Cd₂HgSe₃ (No. 8), neutral Se self-interstitial (Seᵢ), 30-atom simulation cell
functional: DD-r²SCANH
computed widest gap near the Fermi level: 1.125 eV
computed gap between filled and empty levels: 1.125 eV

Ti₄CoAg (No. 123)
functional: MACE-MPA-0 (machine-learned potential)
lowest optical phonon at the zone centre (negative if imaginary): 88.33 cm⁻¹